Simulation summary

Ca3SnSe4 in Pmmm by MACE-MPA-0 (machine-learned potential) -> lowest optical phonon at the zone centre (negative if imaginary) 44.47 cm⁻¹
Ga2S2Se in Imm2, +2.4% biaxial strain in the (100) plane by DFT-PBE -> longest distance from Ga to its first shell of neighbours 2.386 Å, strain normal to the (100) plane -0.370 %
Ti3VO8 in Cmmm, +2.4% biaxial strain in the (100) plane by DFT-PBEsol -> largest spin moment on one atom 0.848 μB, energy relative to the unstrained cell 19.94 meV/atom, mean in-plane stress, positive in tension 12.77 GPa
ordered K0.5Na0.5H in P4/mmm by DFT-r2SCAN -> volume 18.5 Å³/atom
TlBiW2O6 in Pmm2 by PET-OMat-S (machine-learned potential) -> lowest optical phonon at the zone centre (negative if imaginary) 16.45 cm⁻¹
Hf3S2Se3Te in P3m1, -1.2% biaxial strain in the (0001) plane by r2SCAN+D3(BJ) -> density of states within about 0.2 eV of the Fermi level 0.125 states/eV per atom, energy relative to the unstrained cell 3.515 meV/atom, mean in-plane stress, positive in tension -1.654 GPa
Sn3SiO8 in Cmmm, +3% uniaxial strain along [001] by DFT-PBE (remark: without LO-TO splitting) -> highest zone-center phonon 750 cm-1
V4ZnC3 in P6_3/mmc by MACE-MPA-0 (machine-learned potential) -> elastic constant C44 131.0 GPa, Poisson's ratio (Hill average) 0.278, longitudinal speed of sound in a polycrystal 8.197 km/s, transverse speed of sound in a polycrystal 4.543 km/s, elastic Debye temperature 687.5 K
ordered Sn0.5Ge0.5Te in Cm by DFT-PBEsol -> lattice constant a 7.528 Å, lattice constant b 4.300 Å, lattice constant c 7.484 Å, density 6.485 g/cm³, mean distance to the nearest neighbour 2.919 Å, β of the conventional cell 109.3 °
Li2PbSrH6 in P4/mmm, on the lattice of Li2BaSrH6 by DFT-PBE -> theoretical band gap 0.35 eV
TiNbRu4Al2 in P4/mmm by DFT-PBE -> lattice constant a 4.340 Å, lattice constant c 6.139 Å, density 8.604 g/cm³, mean distance to the nearest neighbour 2.654 Å
Ag4FeO3 in Cc by DFT-r2SCAN -> theoretical gap between filled and empty bands at the mesh's k-points, which can be wider than the band gap (0 if under 0.1 eV) 0.53 eV